formula & space group & method & calculated smallest direct gap [eV] \\
\hline
TaCu$_3$Po$_2$Te$_2$ & Cmm2 & HSE06 & 2.05 \\